First-principles data

PBEsol gives ScInN2 (P-3m1) a formation enthalpy of -1.0 eV/atom.

PBE gives Pb2ZrTiO6 (I4mm) a formation enthalpy of -2.4 eV/atom.